1. Y2NBi (P4/nmm): MACE-MPA-0 (machine-learned potential) ΔE_f -1.30 eV atom⁻¹
2. Ta6VCr2Co3 (Immm): r2SCAN (remark: doubtful) ΔE_f -0.07 eV atom⁻¹
3. AgZn2Ga (R3m): r2SCAN ΔE_f 0.03 eV atom⁻¹
4. Cd6Si2N (Fm-3m): LAK (remark: doubtful: it includes the strain energy of another functional's geometry) ΔE_f 0.50 eV atom⁻¹
5. KTaAs2 (I-42d): HSE06 ΔE_f -0.25 eV atom⁻¹
6. BeZn2CdTe4 (Pm): PBEsol+D3(BJ) (remark: doubtful: it includes the strain energy of another functional's geometry) ΔE_f -0.26 eV atom⁻¹
7. AuCu3 (Pmmm): PBEsol ΔE_f -0.02 eV atom⁻¹; vs experiment: AuCu3 (phase not stated): formation enthalpy -6.84 kcal/mol (298.15 K)
8. TiMoTe4 (P-6m2): r2SCAN+rVV10 ΔE_f -0.50 eV atom⁻¹
9. wurtzite AlAs (P63mc): PBEsol ΔE_f -0.43 eV atom⁻¹; vs experiment: AlAs (F-43m): formation enthalpy -27.8 kcal/mol (298 K)
10. MgLaAgIn (F-43m): WC ΔE_f -0.37 eV atom⁻¹
11. NbWSe4 (Cm): LDA ΔE_f -0.63 eV atom⁻¹
12. Tl2TeSeO6F2 (Pm): PBEsol ΔE_f -1.06 eV atom⁻¹
13. Li2TlAsSe4 (I-42m): r2SCAN+rVV10 (remark: doubtful: it includes the strain energy of another functional's geometry) ΔE_f -0.67 eV atom⁻¹
14. Sc6As2PSe3 (C2/m): LDA ΔE_f -1.66 eV atom⁻¹
15. Rb2AuI (P4/mmm): WC ΔE_f -0.87 eV atom⁻¹
16. HfTaB2 (Amm2): HSE06 (remark: doubtful: it includes the strain energy of another functional's geometry) ΔE_f -0.86 eV atom⁻¹